{"formula": "tetragonal LaPtSi (lanthanum platinum silicide)", "sg": "I4₁md", "case": "-1.5% equibiaxial strain in (001)", "xc": "HSE12", "remark": "without LO-TO splitting", "highest zone-center phonon [cm-1]": 333}